At the DFT-r2SCAN level, V substituting for Cu at an extrinsic stacking fault (ESF) on (111) in Cu (Fm-3m, No. 225) (remark: this method missed its lab check) shows a change in fault energy per 1% of sites, estimated for a dilute random solid solution of 1.3 mJ/m².